First-principles data

crystal & space group & case & functional & remark & ¹³C Fermi contact term a [MHz] & dipolar ¹³C hyperfine coupling constant T (A∥ = a$_{iso}$ + 2T) [MHz] \\
\hline
4H-silicon carbide & P6$_{3}$mc, No. 186 & $\mathrm{C_{i}}$–$\mathrm{O_{i}}$ complex, 4H polytype, charge -1, spin 1/2, about Cs symmetry, nucleus: C with 1 C at 1.41 Å and 2 Si at 1.76 to 1.82 Å, part of the defect and with the most spin & r2SCAN on HSE06 geometries & in a test radical the isotropic part was over 25% off the all-electron value & 82.9 & 56.3 \\